{"formula": "Au2 Ge1 Se2 Te2 Zn1", "sg": "P1", "xc": "vdW-DF-C09", "formation enthalpy [eV per atom]": -0.03}
{"formula": "Ag5 Pt1", "sg": "Pmmm", "xc": "vdW-DF-cx", "calculated band gap [eV]": 0.00}